amorphous In-Ga-Zn-O (In:Ga:Zn = 2:1:3), Zn atom (bonded to 4 O; 3.19 Å from the defect) at interstitial H (charge +1; as a hydroxyl; nearest metals Zn at 2.3 Å, In at 2.3 Å, Zn at 2.4 Å, Ga at 2.7 Å and Zn at 3.0 Å) by LAK on r²SCAN geometries (remark: such values missed their lab check; a learned potential made the glass) => C_Q(⁶⁷Zn) 32.7 MHz
the gas-phase dissociative ionization e⁻ + IrI(CO) → Ir(CO)⁺ + I + 2 e⁻ by r²SCAN-D4//ωB97X-D3(BJ) (remark: not checked against measurements; a ground state's spin is unsure) => 0 K thermochemical threshold energy 11.18 eV
clean (0001) facet of Ru, pentakis(dimethylamido)tantalum adsorbed on a full inhibitor layer of aniline (bound by aniline → C6H6N* + ½ H2; 1.9 per nm²), 1.57 nm² supercell by r²SCAN+rVV10 (remark: not checked against measurements) => molecular adsorption energy (negative if bound) -1.14 eV
Cl on O's site in amorphous InGaZnO4 (cooled at 3 K/ps), at an O site originally bonded to Zn at 1.98 Å, In at 2.15 Å, In at 2.17 Å, In at 2.19 Å, Fermi level at the conduction band minimum, against ½Cl2 and ½O2 by HSE06 (relaxed in HSE06) (remark: a learned potential made the glass; not checked against measurements; one site in one model; includes a lasting rearrangement of the glass) => charged-state formation energy (q = -1) 3.94 eV
gaseous triethoxyarsine (As(OEt)3), O atom (bonded to C and As; one of 3 alike), isolated molecule by HSE06 ΔSCF on r²SCAN+rVV10 geometries (remark: its lab check passed, but lacked some of these elements) => O 1s binding energy (referenced to the vacuum level, calibrated to one measured line) 537.32 eV, E_B(O 1s) − E_B(O 1s of O bonded to 2 H in gas-phase H₂O) -2.58 eV
second transition state in the aqueous oxidation of the Si-H bond of Si(OSiH3)(SiH3)(OH)-H (a cluster model of silicon with oxygen) by HO2⁻, 3 further explicit waters, etchant at 1 mol/L, multistep oxidation; at this point: H-O forms, Si-H breaks and O-O breaks by B3LYP-D4/C-PCM => Si(central)–H(leaving) bond length 1.615 Å, abs(ν_imag) 657 1/cm
4H-SiC, point defect Taᵢ, 4H polytype, charge +1, atom: C with 3 Si at 1.81 to 1.90 Å and 1 Ta at 2.12 Å, 2.1 Å from the defect by HSE06 ΔSCF on r²SCAN geometries (remark: such values missed their lab check) => C 1s XPS chemical shift vs. the equivalent site in the defect-free crystal -0.03 eV, C 1s core-level binding energy shift relative to the average over C sites in the perfect crystal -0.05 eV
Si(100)-(2×1):H (one H per dimer atom), reaction Si-H* + SiH3(NSi2H6) → Si-NSi2H6* + SiH4 (ligand's swap with surface hydrogen), 1.18 nm² supercell by r²SCAN+rVV10 => ZPE contribution to the adsorption energy of the intact reactant 0.03 eV, zero-point energy correction to the reaction energy (separated reactants to separated products) -0.03 eV
gaseous CH3CH(CH3)NH2, 10 Pa in a N₂ background of 100 Pa by unimolecular rate theory on r²SCAN-D4//PBE0-D3(BJ) (remark: the same calculation in ωB97M-V missed its lab check on main-group rates) => log10 of an upper bound on the summed rates of all one-step unimolecular decomposition channels in s⁻¹ at 100 °C -23.6, log10 of an upper bound on the summed rates of all one-step unimolecular decomposition channels in s⁻¹ at 200 °C -14.5, log10 of an upper bound on the summed rates of all one-step unimolecular decomposition channels in s⁻¹ at 300 °C -8.5, log10 of an upper bound on the summed rates of all one-step unimolecular decomposition channels in s⁻¹ at 400 °C -4.4, lower bound on decomposition temperature T_dec, defined by a total one-step unimolecular rate of 0.01 s⁻¹ 480 °C
fluorinated rutile TiO2(110), with 5.2 terminal F and 5.2 bridging F per nm², band of the Ti-F stretch of F bonded to Ti (mixed with the motion of the slab's own bonds; one mode per cell), cell area 1.1 nm² by DFT (PBEsol) (remark: such values missed their lab check in r2SCAN+rVV10; one of several forms of this termination) => harm. freq. 757 1/cm
a-HfO₂ with an OH site density of 6.7 sites/nm², p-toluidine adsorbed, at a gas pressure of 10 Pa, in a 1.19 nm² simulation cell by transition-state theory on optB88-vdW//r²SCAN+rVV10 (remark: not checked against measurements; one patch of a glass that a learned potential made) => log10 of the fractional coverage of physisorbed or chemisorbed intact molecules in equilibrium with the gas at 250 °C, not counting reactions -0.6
amorphous In-Ga-Zn-O (In:Ga:Zn = 5:1:6), O atom (bonded to 1 In and 2 Zn; 3.03 Å from the defect) at an O vacancy (charge +2; the missing O was bonded to 3 In and 1 Zn; nearest metals In at 2.4 Å, In at 2.5 Å, Zn at 2.7 Å, In at 2.9 Å and Zn at 3.1 Å) by LAK on r²SCAN geometries (remark: such values missed their lab check; a learned potential made the glass; the sign means little, as η is near 1) => nuclear quadrupole coupling constant C_Q of ¹⁷O -3.39 MHz
a-SiO₂ with an OH site density of 4.1 sites/nm², reaction Ru(acac)2(CO)2 → Ru(acac)2(CO)* + CO (Ru(acac)2(CO)2 = bis(acetylacetonato)dicarbonylruthenium) at a full inhibitor layer of (dimethylamino)trimethylsilane (bound by SiMe3(NMe2) + H* → SiC3H9* + C2H7N; 2.8 per nm²), less one molecule per cell,, at a gas pressure of 10 Pa, in a 1.45 nm² simulation cell by transition-state theory on rev-vdW-DF2//r²SCAN+rVV10 (remark: not checked against measurements; an unconfirmed saddle; crowded by its periodic images; one patch of a glass that a learned potential made; the slab has a lower form; with estimated vibrations) => log10(r_net / s⁻¹) per site at 150 °C, competing reactions neglected -22.5, log10(r_net / s⁻¹) per site at 250 °C, competing reactions neglected -18.9, log10(r_net / s⁻¹) per site at 350 °C, competing reactions neglected -16.5
amorphous In-Ga-Zn oxide (In:Ga:Zn = 2:1:2), Zn atom (bonded to 4 O at 1.91 to 2.19 Å), defect-free, quenched sample 3 by LAK on r²SCAN geometries (remark: such values missed their lab check; a learned potential made the glass) => C_Q(⁶⁷Zn) 34.5 MHz
Nb in Im3̄m, impurity-diffusion jump of one antimony atom into a neighboring niobium vacancy, 2.86 Å hop along (0.5, 0.5, 0.5) in fractional coordinates by DFT (PBEsol) (remark: not checked against measurements) => saddle-point energy relative to the initial state 0.76 eV
amorphous Si2N2O, reaction Si-N + H2O → Si-OH + H-N of one molecule with one Si-N bond, at one 1.87 Å bond picked for a low product, with the attacked Si bonded to 1 O and 3 N, and the leaving N to 3 Si at angles of 89° and 153° to the bond by transition-state theory on r²SCAN+rVV10 (remark: not checked against measurements; a learned potential made the glass; may be several orders of magnitude too high; the highest of 2 saddles; a higher saddle may lie on the way; no tunnelling or back reaction) => log10(k/s⁻¹) at 25 °C, with the molecule already next to the bond -6.1, log10(r/s⁻¹) for the per-bond rate r at 25 °C and an equilibrium gas pressure of 1 bar -6.6
wurtzite ZnO in P6₃mc, V_O-N_O pair, charge +2, spin 1/2, about Cs symmetry, nucleus: O with 4 Zn at 1.96 to 2.00 Å, 3.17 Å from the atom with the most spin, mean of 2 alike by DD-PBE0 on HSE06 geometries => isotropic hyperfine interaction with the oxygen-17 nucleus -11.6 MHz, ¹⁷O anisotropic hfi parameter (A∥ − a)/2 -8.52 MHz, ¹⁷O quadrupole coupling constant -0.89 MHz, atomic spin population (Voronoi partitioning) 0.049 electrons
zinc blende Al₀.₇₅Sc₀.₂₅N doped with 16.7% La on the cation sites, unstressed, disorder represented by a single Al₂₈Sc₁₂La₈N₄₈ quasirandom cell by r²SCAN+rVV10 => CN_eff(N) 3.4, average bond length of N 1.977 Å
wurtzite Al0.75Sc0.25N with Hf on 18.8% of the cation sites and compensating vacancies on 6.25% of the cation sites, stress-free, one quasi-random Al24Sc12Hf9N48 cell by HSE06 hybrid DFT (remark: this method missed its lab check) => computed bandgap (counting any defect levels) 3.10 eV
the reaction CCHCHCHC* → CHCHCHC* + C* on Al-terminated θ-CuAl2(001) by optB88-vdW//rev-vdW-DF2 (remark: not checked against measurements) => reaction energy at infinite separation of the adsorbed species 0.69 eV
the gas-phase dissociative electron attachment e⁻ + SiMeF2 → SiMeF⁻ + F by r²SCAN-D4//ωB97X-D3(BJ) (remark: not checked against measurements) => 0 K thermochemical threshold energy 4.88 eV
uncovered (111) face of copper, Cl atom (in CH3Cl2Si; bonded to Si) of reacted SiMeCl3 (split into CH3Cl2Si (on Cu) and Cl (on Cu)), adsorbed at an areal density of 1.14/nm² by r²SCAN ΔSCF on r²SCAN+rVV10 geometries (remark: its lab check passed, but had no case like this; other products may be lower) => Fermi-referenced Cl 2p3/2 XPS binding energy calibrated to a single measured peak 198.89 eV
reaction CH2C* → CH2* + C* on Mo/Si-terminated tetragonal MoSi2(110) by rev-vdW-DF2 (remark: this method missed its lab check) => intrinsic activation energy of the surface step, from the adsorbed reactant 1.87 eV
the reaction cyclo[CH(SiCl3)CHCHCHCH]* → (Cp)* + SiCl3* on Si-terminated MnP-type RhSi(011) (axes b < a < c) by rev-vdW-DF2 => Si-C bond length in the transition state (breaking bond) 2.59 Å, transition-state imaginary-mode wavenumber with immobile slab atoms, sign dropped 113 1/cm, net atomic Bader charges summed over the adsorbate in the transition state -1.24 e, ZPE(TS) − ZPE(reactant state) -0.10 eV
the gas-phase ion-pair formation e⁻ + ReH → Re⁺ + H⁻ + e⁻ by r²SCAN-D4//ωB97X-D3(BJ) (remark: not checked against measurements) => 0 K thermochemical threshold energy 9.00 eV
single Mo adatom at a close-packed step on Mo(110) with 50% In in the edge row, at every other site by RPBE (remark: the same calculation in r2SCAN+rVV10 missed its lab check on barriers; the adatom is metastable, as it's lower once it enters or rearranges the surface; the added element's arrangement is assumed) => migration barrier on the upper terrace, by hopping 0.563 eV, step-edge diffusion barrier (hopping along the step's foot) 0.812 eV, E_a for step descent by hopping (initial state at the upper step edge) 2.000 eV, Ehrlich–Schwoebel barrier for hopping (step-descent saddle energy minus terrace saddle energy) 1.862 eV, step-descent barrier by exchange, from the upper step edge 0.675 eV, Ehrlich-Schwoebel (ES) barrier, exchange mechanism, as descent saddle minus terrace saddle 0.537 eV
hydrolysis of the Ge–H bond of Ge(OH)₃-H in water, in neat water with 3 additional explicit waters, associative route by ωB97M-V/SMD//B3LYP-D4 (remark: this method missed its lab check; the change with temperature is unreliable; ωB97M-V's barriers for Ge and SiGe are far above those from measured etch rates) => Gibbs energy of activation at 80 °C taken as the largest increase from the reactants or any preceding minimum 154.6 kJ mol⁻¹, log10(k_Eyring/s⁻¹) per bond at 80 °C in pure water -10.0, Gibbs energy of activation at 160 °C taken as the largest increase from the reactants or any preceding minimum 168.2 kJ mol⁻¹, log10(k_Eyring/s⁻¹) per bond at 160 °C in pure water -7.3
isolated W adatom on Ta(110) whose top layer contains Co at a fraction of 1/4 by DFT (PBEsol) (remark: the adatom is metastable, as it's lower once it enters or rearranges the surface; the added element's arrangement is assumed) => d_min(adatom–Co) at the lowest-energy adsorption site 2.25 Å, h_ad at the global-minimum site (zero at the clean surface's outermost atom) 1.17 Å, Bader charge at the most stable site -0.45 e, magnitude of the Hirshfeld atomic spin population N↑ − N↓ of the adatom at the minimum-energy site 0.00 μ_B
reaction H₃PO₄ + Si(OH)₃(OAl(OH)₂(H₂O)) → Si(OH)₃(OP(O)(OH)₂) + Al(OH)₃(H₂O) in aqueous solution, pure water as a continuum only, non-dissociated solutes at 1 mol/L by ωB97M-V/C-PCM//B3LYP-D4 (remark: checked against only a few measurements) => Gibbs free energy of reaction at 25 °C 28.5 kJ mol⁻¹
BMe3 adsorbed on fluorinated α-Al2O3(0001), with 15.3 bridging F per nm², non-dissociative adsorption, θ = 0.73 nm⁻² by r²SCAN+rVV10 => net QTAIM charge of the adsorbate 0.02 e, ΔE_vac on adsorption -0.02 eV